First-principles data

Calculations on the (010) surface of Sc2AlIn3N6 in C2/m (14.3 Å film) with r2SCAN (remark: doubtful: it includes the strain energy of another functional's geometry) yield a surface formation energy of 2.02 J m-2.
With LDA, we obtain for palladium titanium molybdenum sulfide (PdTiMoS6) in Cm (remark: doubtful: it includes the strain energy of another functional's geometry) a formation energy from the elements of -0.88 eV atom⁻¹.